1. monoclinic Ga1 In1 O4 Zn1 (#10), gallium-site silicon neighboring an oxygen self-interstitial, Ga and Zn ordered in rows, charge -1, on the O site with 2 Ga at 1.89 to 1.90 Å and 2 Zn at 1.99 to 2.34 Å, atom: O with 1 Si at 1.70 Å, 1 Ga at 1.84 Å and 1 Zn at 2.03 Å, part of the defect: PBEsol ΔSCF on r²SCAN geometries (remark: such values missed their lab check) core-level O 1s binding-energy shift (relative to the mean over O's sites in the perfect crystal) -1.06 eV